Calculated properties

When Si-site Ir (Ir_Si) in alpha-quartz silica [P3221, #154] (most stable geometry for each charge state) is calculated with hybrid DFT (HSE06) (remark: the supercell may bias an open shell's anisotropy; not checked against measurements), the dE_f/dε for biaxial strain in the (001) plane, tension positive, q = 0 is -73 meV/%, the strain sensitivity of the defect formation energy under [100] uniaxial tensile stress, signed minimum over orientations (q = 0) is -61 meV/% and the dE_f/dε for uniaxial stress ∥ [100] (ε > 0 in tension, q = 0, max. over orientations) is 16 meV/%.
We ran DFT (r2SCAN) on Sn-site Mn (Mn_Sn) in rutile tin dioxide [P42/mnm, #136] (most stable geometry for each charge state) (remark: the supercell may bias an open shell's anisotropy; not checked against measurements) and found that its sensitivity of the defect formation energy to biaxial tensile strain in the (001) plane, charge state +1, electron chemical potential at the VBM is 107 meV/% and its slope of defect formation energy vs. tensile strain, uniaxial stress along [100], charge +1, Fermi level at the valence band edge is 22 meV/%.
We ran DD-r²SCAN on O-site N (N_O) in baddeleyite-type hafnium oxide (most stable geometry for each charge state) (remark: the supercell may bias an open shell's anisotropy; not checked against measurements) and found that its sensitivity of the defect formation energy to biaxial tensile strain in the (001) plane, charge state +4, electron chemical potential at the VBM is -22 meV/% and its slope of defect formation energy vs. tensile strain, uniaxial stress along [100], charge +4, Fermi level at the valence band edge is 17 meV/%.
When the O–Al complex (O_i–Al_Si) in β-silicon nitride (most stable geometry for each charge state) is calculated with DFT (r2SCAN) (remark: the supercell may bias an open shell's anisotropy; not checked against measurements), the sensitivity of the defect formation energy to biaxial tensile strain in the (001) plane, charge state +1, electron chemical potential at the VBM is -175 meV/%, the minimum ∂E_form/∂ε over orientations, uniaxial tension along [100] with lateral relaxation, charge state +1, Fermi level at Ev is -58 meV/% and the maximum strain derivative of the defect formation energy over orientations, uniaxial tension along [100], charge state +1, Fermi level at the VBM is -44 meV/%.
When the vacancy–F complex (V_Al–F_O) in theta-alumina (most stable geometry for each charge state) is calculated with DFT (r2SCAN) (remark: the supercell may bias an open shell's anisotropy; not checked against measurements), the dE_f/dε for biaxial strain in the (001) plane, tension positive, q = 0 is 129 meV/% and the slope of defect formation energy vs. axial tensile strain, uniaxial stress in the [100] direction, q = 0 is -23 meV/%.
We ran hybrid DFT (HSE06) on Zr-site W (W_Zr) in monoclinic zirconia [P21/c, #14] (most stable geometry for each charge state) (remark: the supercell may bias an open shell's anisotropy; not checked against measurements) and found that its dE_f/dε for biaxial strain in the (001) plane, tension positive, q = 0 is 46 meV/% and its slope of defect formation energy vs. axial tensile strain, uniaxial stress in the [100] direction, q = 0 is 10 meV/%.
When the F–Te complex (F_i–Te_Si) in diamond cubic silicon (most stable geometry for each charge state) is calculated with DD-r²SCAN (remark: unreliable, as a carrier is only weakly bound), the dE_f/dε for biaxial strain in the (001) plane, tension positive, q = 0 is -158 meV/%, the strain sensitivity of the defect formation energy under [110] uniaxial tensile stress, signed minimum over orientations (q = 0) is -88 meV/% and the dE_f/dε for uniaxial stress ∥ [110] (ε > 0 in tension, q = 0, max. over orientations) is -60 meV/%.
When the vacancy–B complex (V_Mg–B_Mg) in rock salt magnesium oxide (most stable geometry for each charge state) is calculated with HSEsol (remark: the supercell may bias an open shell's anisotropy; not checked against measurements), the lowest (most negative or least positive) strain derivative of the formation energy among defect orientations, (001) biaxial tension, q = 0 is -24 meV/%, the largest (most positive or least negative) strain derivative of the formation energy among defect orientations, (001) biaxial tension, q = 0 is 12 meV/%, the strain sensitivity of the defect formation energy under [110] uniaxial tensile stress, signed minimum over orientations (q = 0) is -33 meV/% and the dE_f/dε for uniaxial stress ∥ [110] (ε > 0 in tension, q = 0, max. over orientations) is 41 meV/%.